compound; space group; method; result
hexagonal Sc2ZrO4S; P6_3/mmc; DFT (PBE); calculated minimum direct energy gap 2.70 eV
hexagonal NeLiBr; P6_3mc; hybrid DFT (HSE06); calculated minimum direct energy gap 6.01 eV
rhombohedral NaMnCl4; R-3; r²SCAN+U; calculated minimum direct energy gap 1.47 eV
hexagonal Ba2YbI6; P-62m; hybrid DFT (HSE06); calculated minimum direct energy gap 2.48 eV
BeGaReO6; P21; r²SCAN+rVV10; calculated minimum direct energy gap 3.82 eV
tetragonal Ag2SiP2; I-42d; hybrid DFT (HSE06); "calculated minimum direct energy gap 0.70 eV; crystallographic density Dx 5.52 g/cm^3; energy above the convex hull of competing phases -35 meV/atom"
hexagonal RbAlSiO4; P6_3; hybrid DFT (HSE06); calculated minimum direct energy gap 6.43 eV
rhombohedral Sr3Ir2O9; R-3m; r²SCAN+rVV10; calculated minimum direct energy gap 0.64 eV
trigonal Li6Mg7Ge2As4; P3m1; hybrid DFT (HSE06); calculated minimum direct energy gap 1.48 eV
tetragonal Cs4Au3F; I-4m2; hybrid DFT (HSE06); calculated minimum direct energy gap 2.33 eV
cubic LiMoSe2; F-43m; hybrid DFT (HSE06); calculated minimum direct energy gap 1.71 eV
Mn2Ga2O7; Fd-3m; DFT (r2SCAN); calculated minimum direct energy gap 1.30 eV